First-principles data

When Y on Si's site in β-Si3N4 in P63/m (charge +1, spin 1, about Cs symmetry, nucleus: N with 2 Si at 1.68 Å and 1 Y at 2.20 Å, 3.0 Å from the atom with the most spin) is calculated with DD-PBE0 on HSE06 geometries, the ¹⁴N isotropic hyperfine coupling constant is 3.69 MHz, the b(¹⁴N) in A∥ = a + 2b is 0.90 MHz, the ¹⁴N nuclear quadrupole coupling constant is 1.61 MHz and the Voronoi spin population of the atom is 0.029 electrons.

We ran HSE on a C_{N}-Vac_{N} pair in w-AlN (charge -1, spin 1/2, about Cs symmetry, nucleus: N with 4 Al at 1.86 to 1.91 Å, 1.9 Å from the atom with the most spin, mean of 2 alike) and found that its ¹⁴N isotropic hyperfine coupling constant is 14.4 MHz, its b(¹⁴N) in A∥ = a + 2b is 1.45 MHz, its Voronoi spin population of the atom is 0.035 electrons, its s-projected spin magnetization within the atom's PAW sphere is 0.005 electrons and its p-projected spin magnetization within the atom's PAW sphere is 0.018 electrons.

We ran HSE on Li_{Ga} in α-GaN (charge -1, spin 1/2, about C3v symmetry, nucleus: N with 4 Ga at 1.95 to 1.96 Å, 2.98 Å from the atom with the most spin, mean of 3 alike) and found that its ¹⁴N isotropic hyperfine coupling constant is 4.11 MHz, its b(¹⁴N) in A∥ = a + 2b is 2.46 MHz, its ¹⁴N nuclear quadrupole coupling constant is 0.20 MHz, its η is 0.34, its Voronoi spin population of the atom is 0.043 electrons and its s-projected spin magnetization within the atom's PAW sphere is 0.002 electrons.

When an Al_{Si}-Vac_{N} pair in Si2N2O in Cmc21, #36 (charge +1, spin 1/2, about C1 symmetry, nucleus: N with 3 Si at 1.69 to 1.75 Å, 3.23 Å from the atom with the most spin) is calculated with PBEsol on HSE06 geometries (remark: this charge is never the stable one; not fully relaxed), the ¹⁴N isotropic hyperfine coupling constant is 8.10 MHz, the b(¹⁴N) in A∥ = a + 2b is 4.79 MHz, the ¹⁴N nuclear quadrupole coupling constant is -1.63 MHz and the Voronoi spin population of the atom is 0.091 electrons.

We ran r2SCAN on HSE06 geometries on a Vac_{B}-Vac_{N} pair in c-BN (charge -1, spin 1/2, about Cs symmetry, nucleus: N with 3 B at 1.47 to 1.49 Å, 2.74 Å from the atom with the most spin, mean of 2 alike) (remark: in a test radical the isotropic part was over 25% off the all-electron value) and found that its ¹⁴N isotropic hyperfine coupling constant is 14.6 MHz and its b(¹⁴N) in A∥ = a + 2b is 6.21 MHz.

We ran PBEsol on HSE06 geometries on interstitial N in monoclinic HfO2 in P21/c (charge +2, spin 1/2, about C1 symmetry, nucleus: N with 2 O at 1.35 to 1.36 Å and 4 Hf at 2.40 to 2.93 Å, part of the defect and with the most spin) and found that its ¹⁴N isotropic hyperfine coupling constant is 26.4 MHz, its b(¹⁴N) in A∥ = a + 2b is 37.7 MHz, its ¹⁴N nuclear quadrupole coupling constant is 5.04 MHz and its Voronoi spin population of the atom is 0.607 electrons.